r2SCAN with HSE06's shift gives a-Hf₂₄Ti₉.₃O₆₆.₇ (remark: a learned potential made the glass) a calculated Tauc gap of 4.21 eV and a refractive index at 633 nm of 2.191.
r²SCAN predicts that a-Al₂₅.₆Si₇.₅Hf₄.₅O₆₂.₄ (remark: a learned potential made the glass) has a static dielectric constant of 8.85.
r2SCAN+rVV10 gives amorphous silicon-nitrogen-oxygen (61 at.% Si, 34 at.% N and 5 at.% O, density 2.690 g/cm³) (remark: a learned potential made the glass) a Young's modulus of 175 GPa, a mean coordination of 3.55, a mean bond length of 1.966 Å, a formation energy of -0.708 eV/atom and a pressure of -0.089 GPa.
r2SCAN+rVV10 predicts that amorphous B78H14C8 at 2.289 g/cm³ (remark: a learned potential made the glass) has a Young's modulus of 328 GPa, a mean coordination of 5.80, a mean bond length of 1.762 Å, a formation energy of 0.162 eV/atom and a pressure of 3.1 GPa.
r2SCAN with HSE06's shift gives amorphous germanium-arsenic-selenium (19 at.% Ge, 17 at.% As and 64 at.% Se) (remark: a learned potential made the glass; this method failed a lab check: Tauc gap, between like materials) a calculated Tauc gap of 1.76 eV.
r2SCAN with HSE06's shift gives amorphous arsenic-tellurium-sulfur (5 at.% As, 16 at.% Te and 79 at.% S) (remark: a learned potential made the glass) a refractive index at 1550 nm of 2.519.
r²SCAN gives a-Al₂₃.₁Zr₈.₉Hf₈.₅O₃₉.₉N₁₉.₇ (remark: a learned potential made the glass) a static dielectric constant of 16.3.
r²SCAN predicts that amorphous C37Si27N23H13 at 2.996 g/cm³ (remark: a learned potential made the glass) has a static dielectric constant of 8.59.
r²SCAN predicts that a-Ta₁₂.₅Zr₁₁.₂Hf₇.₅O₆₈.₈ (remark: a learned potential made the glass) has a static dielectric constant of 20.3.
r2SCAN with HSE06's shift predicts that amorphous Sb36Ge14Te50 (remark: a learned potential made the glass) has a refractive index at 1550 nm of 5.071.
r²SCAN gives a-Hf₁₃.₅Zr₁₁.₂Al₇.₇Si₆.₂O₃₆.₈N₂₄.₅ (remark: a learned potential made the glass) a static dielectric constant of 21.6.
a learned potential predicts that a-Ta₁₂.₆Al₁₂.₂La₁₀.₁O₆₅ has a density of 6.092 g/cm³, a number density of 72.55 atoms/nm³ and a mean coordination of the cations of 5.846.
r²SCAN gives a-Zr₂₉.₇Al₄.₈Sc₂.₂O₅₀.₇N₁₂.₇ (remark: a learned potential made the glass) a static dielectric constant of 24.2.
r2SCAN with HSE06's shift predicts that a-Si₃₂Al₉.₆O₁₈.₇N₃₉.₇ (remark: a learned potential made the glass) has a calculated Tauc gap of 4.83 eV and a refractive index at 633 nm of 1.914.
r²SCAN predicts that a-La₂₇.₂Hf₁₁.₇O₅₅N₆.₁ (remark: a learned potential made the glass) has a static dielectric constant of 25.1.
r2SCAN with HSE06's shift predicts that a-Si₃₇.₂Mg₂O₂₉.₈N₃₁ (remark: a learned potential made the glass) has a calculated Tauc gap of 4.71 eV and a refractive index at 633 nm of 1.787.
r²SCAN predicts that amorphous Hf84Si16 oxide (remark: a learned potential made the glass) has a static dielectric constant of 14.9.
r2SCAN+rVV10 predicts that amorphous silicon-selenium-sulfur (43 at.% Si, 36 at.% Se and 21 at.% S) (remark: a learned potential made the glass) has a density of 2.789 g/cm³, a Young's modulus of 23.9 GPa, a mean coordination of 2.86, a mean bond length of 2.264 Å and a formation energy of -0.379 eV/atom.
r²SCAN gives a-La₄₁.₅O₅₀.₉N₇.₆ (remark: a learned potential made the glass) a static dielectric constant of 27.2.
r2SCAN with HSE06's shift gives a-Hf₁₉.₁Ti₈.₂Si₃.₃Ta₂.₃O₆₇.₁ (remark: a learned potential made the glass) a calculated Tauc gap of 4.39 eV and a refractive index at 633 nm of 2.128.
r2SCAN with HSE06's shift gives a-Si₁₉.₁B₈.₃Ti₇.₃O₆₅.₃ (remark: a learned potential made the glass) a calculated Tauc gap of 5.01 eV and a refractive index at 633 nm of 1.606.
r2SCAN+rVV10 gives a-In₁₆.₆Zn₁₆.₂Sn₈.₇O₅₈.₅ (remark: a learned potential made the glass) a density of 6.447 g/cm³, a Young's modulus of 107 GPa, a mean coordination of the cations of 5.20, a mean bond length of 2.087 Å and a formation energy of -1.70 eV/atom.
r2SCAN with HSE06's shift gives amorphous Hf71Al29 oxynitride with 30% N (remark: a learned potential made the glass) a calculated Tauc gap of 3.84 eV and a refractive index at 633 nm of 2.221.
r2SCAN+rVV10 gives a-Nb₁₈.₇Ti₆Si₂.₁Te₃.₃O₆₉.₈ (remark: a learned potential made the glass) a density of 4.303 g/cm³, a Young's modulus of 75.1 GPa, a mean coordination of the cations of 5.29, a mean bond length of 1.933 Å and a formation energy of -2.75 eV/atom.